DFT results

Crystal & Space group & System & Functional & Electron effective mass [m_0] \\
\hline
InGa2AlO6 & R3 & -2.4% biaxial strain in the (0001) plane & DFT-PBE & 0.26 \\